Computed values

1. Si(110), with one H on each top Si atom, reaction Si-H* + SiHCl3 → Si-Cl* + SiH2Cl2, 1.25 nm² cell: optB88-vdW//r2SCAN+rVV10 (remark: r2SCAN+rVV10 missed its lab check on barriers) surface reaction barrier starting from the adsorbed state 1.84 eV, ΔE$_{TS}$ (vs. separated reactants) 1.43 eV